* initially bare Al(110), after adsorbing 17.8 N per nm², 0.90 nm² cell: r²SCAN+rVV10 (remark: a rebuilt layer, which a real surface needn't reach; from a provisional projection) mean ICOHP per N–Al bond for added N coordinated to 4 Al and lying more than 0.6 Å below at least one of them -5.33 eV, average ICOBI(N–Al) (added N bound to 4 Al, one or more of which sit over 0.6 Å above it) 0.59
* Ni4HfAs2 [P4_2/mnm], crystal structure from r2SCAN: r²SCAN with spin–orbit coupling average carrier speed at the Fermi level 2.78 ×10⁵ m/s
* water-induced Si-C bond scission in the Si(OH)3-CH2SiH3 cluster model of SiC or SiCO in aqueous solution, associative pathway in pure water, 4 extra explicit H2O: ωB97M-V/SMD//B3LYP-D4 (remark: this method missed its lab check) Gibbs energy change ΔG for forming the prereaction complex from the separated reactants at 25 °C 13.8 kJ mol⁻¹, ΔG‡(TS1) relative to separated reactants (Si–O formation + 2 H transfers, 25 °C) 102.9 kJ mol⁻¹, ΔG of the adduct intermediate with respect to the separate reactants at 25 °C 101.9 kJ mol⁻¹, free energy of the second transition state (Si–C bond breaking and hydrogen transfer) relative to the isolated reactants at 25 °C 181.7 kJ mol⁻¹, Gibbs free energy of the product complex relative to the separated reactants at 25 °C -63.9 kJ mol⁻¹
* tetragonal (P42/nmc) HfO2 with Ti on 6.25% of the cation sites, clamped to the polar phase's (111) plane at -3% biaxial strain, in its own lowest orientation, one quasi-random Hf30Ti2O64 cell: DFT-LDA (remark: the same calculation in r2SCAN+rVV10 missed its lab check; the tetragonal cell is distorted, and is tetragonal only on average) ΔE vs. polar Pca21 film -14.2 meV per formula unit
* O-vacancy defect near the interface of an amorphous Al2O3 film on amorphous InGa3Zn2O8, 1.7 Å into the amorphous InGa3Zn2O8 from interface 2, total charge +1, reaction: H in the O vacancy → the vacancy + H on a nearby anion: HISS (remark: one path at one site in one model; an end point may not be fully relaxed; the path dips below its end; not checked against measurements) energy of the transition state relative to the final state 1.63 eV, energy difference between final and initial states, E_f − Ei 0.31 eV
* 4H-SiC(0001) surface with each topmost Si atom capped by one H atom, surface Si atom (bonded to 3 C, and to Si of the adsorbate; 0.1 Å above the adsorbate-free surface's top heavy atom) beside the adsorbed product of the step Si-H* + SiMe3(NMe2) → Si-SiMe3* + HNMe2, surface concentration Γ = 1.02 nm⁻²: HSE06 ΔSCF on r²SCAN+rVV10 geometries (remark: its lab check passed, but had no case like this; the product may have lower forms) binding energy Eb of the silicon 2p3/2 level with respect to the vacuum level of the surface without adsorbates (calibrated to one measured line) 105.39 eV, Si 2p3/2 binding energy shift relative to the substrate peak -0.25 eV
* Hf0.5Zr0.5O2 + 12.5 at.% Sc + 12.5 at.% Ta (cation basis), orthorhombic Pbca, antipolar, zero stress, one Hf12Zr12Sc4Ta4O64 special quasirandom structure (SQS): GGA-PBEsol (remark: not checked against measurements) smallest pseudocubic lattice constant 4.978 angstrom, intermediate pseudocubic lattice constant 5.038 angstrom, longest edge of the pseudocubic cell 5.206 angstrom
* α-cristobalite SiO2(101) with 2.4 OSiMe3 and 2.4 OH per nm², etch step (*O)Si(CH3)3 + HI(g) → (*O)SiI(CH3)2 + CH4(g) (HI replacing CH3), 1.63 nm² cell: r²SCAN+rVV10 (remark: not checked against measurements) E_ads before reaction (negative = bound) -0.17 eV, energy of reaction between the separated reactants and the separated products -1.04 eV, reaction energy from the separated reactants to the separated products, at the best site found -1.10 eV, energy of the adsorbed products relative to the separated reactants, before desorption -1.24 eV, desorption energy of the gaseous reaction product 0.20 eV
* gaseous OiPr, name: isopropoxyl radical: ωB97M-V//ωB97X-D3(BJ) energy of the optimised, rearranged cation relative to the vertically ionised molecule -4.51 eV, energy change of the anion on relaxation from the neutral geometry -0.18 eV
* HfZrO4 (HZO) [Pc], (H_i–H_i) defect complex, polar orthorhombic phase, alternating Hf/Zr (001) layers, charge state 0: r2SCAN meta-GGA (remark: such values missed their lab check) defect-induced change in the 1s binding energy of one oxygen atom 4.4 Å from the center of the defect (initial-state model, relative to the perfect crystal) 0.11 eV
* gas-phase reaction Al(CH3CH(CH2)CH3)2(iPr-amd) → Al(CH3CH(CH2)CH3)(iPr-amd)(CH3) + CH3CHCH2, iPr-amd: N,N'-diisopropylacetamidinate: r²SCAN+rVV10//PBE0-D3(BJ) (remark: not checked against measurements) reaction enthalpy at 298 K 82.3 kJ mol⁻¹
* bare Co(0001) surface, surface Co atom (bonded to 9 Co, and to I of the adsorbate; level with the adsorbate-free surface's top heavy atom; one of 6 alike) beside reacted SiH2I2 (split into SiH (on Co), H (on Co) and 2 × I (on Co)), surface concentration Γ = 1.19 nm⁻²: RPBE ΔSCF on r²SCAN+rVV10 geometries (remark: its lab check passed, but had no case like this; other products may be lower; about the mean of a spin-split line) Co 2p3/2 binding energy shift relative to the substrate peak -0.16 eV
* InP [F-43m], slip by 1/2[1-10] on (111), in the shuffle set, under 3% compressive strain along the plane's normal, counting the work against that constant stress: r2SCAN meta-GGA (remark: not checked against measurements) unstable stacking energy, atoms relaxed laterally as well as along the fault normal 843 mJ/m², normalized displacement at the GSFE curve maximum, with sideways relaxation also allowed 0.5
* a parallel bilayer of H-MoTe2 in AbA BcB stacking, under a vertical pressure of 8 GPa, sites lettered from the bottom, anions in capitals: r²SCAN+rVV10 (remark: not checked against measurements) electron transfer between the layers (positive when the upper layer gains electrons) 5.26 ×10¹² cm⁻²
* 4H hexagonal CdSnO3, stress-free: HSE06 on r²SCAN+rVV10 geometries (remark: not checked against measurements; the 4H hexagonal cell's phonons weren't tested) total energy referenced to the perovskite polymorph 256.3 meV per formula unit
* aqueous conversion of [Zr(C2H4NO2)2(OH)2(H2O)] (capped octahedral, singlet, ligand bound by 2 amine N and 2 carboxyl O) to [Zr(C2H4NO2)(C2H5NO2)(OH)3] (octahedral, singlet, ligand bound by 1 amine N and 2 carboxyl O, protonated at amine N), balanced by liquid water; ligand, in any protonation state: glycinate: PBE0-D3(BJ)/SMD//B3LYP-D4 with no outer waters (remark: not checked against measurements) standard Gibbs energy change at 25 °C -1.6 kJ mol⁻¹
* Se-substituted GaAs (F-43m, As-site dopant fraction 6.25%, dopant concentration 1.4×10²¹ cm⁻³), neutral dopants arranged periodically, fixed undoped r2SCAN cell, without spin-orbit interaction: r2SCAN meta-GGA (remark: not checked against measurements) dopant scattering strength for electrons 0.41 eV from the band edge at scattering vector 1.11 Å⁻¹, as rms matrix element times cell volume 41 eV Å³
* dissociative electron capture by gaseous SnH2F2 to give SnH2F + F⁻: CCSD(T)//ωB97X-D3(BJ) (remark: not checked against measurements) 0 K thermochemical threshold energy 1.78 eV
* Si2 on Si-terminated NbSi2(10-12): rev-vdW-DF2 (remark: this method missed its lab check) ΔEf [SiH4(g)/H2(g) reference] -1.07 eV
* monoclinic Hf0.5Zr0.5O2, space group P21/c, with La on 12.5% and W on 6.25% of cation sites, zero stress, one Hf13Zr13La4W2O64 special quasirandom structure (SQS): r²SCAN+rVV10 (remark: the monoclinic phase is strongly distorted) average dynamical charge of La, Born (transverse) 4.30 e, average dynamical charge of Hf, Born (transverse) 5.29 e, average dynamical charge of Zr, Born (transverse) 5.33 e, average dynamical charge of W, Born (transverse) 7.26 e, average dynamical charge of O, Born (transverse) -2.65 e
* Zn in place of one Ni atom 1.6 Å below the Ni/Si-terminated NiSi(010) surface, axes b < a < c: rev-vdW-DF2 (remark: this method missed its lab check on pure metals; metastable, as a structure with a displaced host atom lies lower) Zn_Ni defect formation energy (μ_Zn from solid Zn, μ_Ni from ferromagnetic bulk Ni) 1.81 eV, energy of segregation from the corresponding site 5.0 Å deep to this site (negative if favorable) -0.26 eV
* amorphous In-Ga-O with In:Ga = 1:5, 11 O atoms (those within 4 Å of the defect) at an O vacancy (charge +2; the missing O was bonded to 1 In and 2 Ga; nearest metals Ga at 2.0 Å, In at 2.4 Å, Ga at 2.5 Å, Ga at 3.4 Å and Ga at 3.7 Å): r2SCAN meta-GGA (remark: not checked against measurements; a learned potential made the glass; the structure isn't a minimum in HSE06; includes a lasting rearrangement of the glass; without the cell's charged background, about 0.2 eV higher per unit of positive charge) mean O 1s binding energy shift in the initial-state approximation, relative to the same atoms without the defect 0.08 eV
* gas-phase reaction SiH3(NsBu2) → SiH2(NsBu2) + H: a collision-limit estimate on ωB97M(2)//PBE0-D3(BJ) (remark: not checked against measurements) maximum possible log10 k∞ at 200 °C, k∞ in s⁻¹ -24.5, maximum possible log10 k∞ at 300 °C, k∞ in s⁻¹ -17.3, maximum possible log10 k∞ at 400 °C, k∞ in s⁻¹ -12.2
* Ru (ruthenium) [P6_3/mmc], C in an interstitial site at an edge ⟨a⟩ dislocation on the basal plane, b = 1/3⟨11-20⟩, line direction ⟨1-100⟩, slip plane (0001), one defect per 9.3 Å of dislocation line: r²SCAN on PBEsol geometries (remark: this method missed its lab check in other metals) binding energy to the dislocation (positive = attractive) 1.81 eV